Computed values

We ran PBEsol on site-exchange disorder in MoSi<sub>2</sub> in I4/mmm (degree of long-range order η = 0.90, 1 for perfect order, 0 for a random alloy) and found that its typical spacing from one molybdenum atom to the closest other molybdenum atom is 3.15 Å, its typical separation of Mo from its nearest Si neighbour is 2.57 Å and its typical spacing from one silicon atom to the closest other silicon atom is 2.58 Å.